vdW-DF2 run on ordered W0.5Mo0.5Al2 (space group F222, orthorhombic) finished: DOS near EF (about ±0.2 eV) = 0.457 states/eV per atom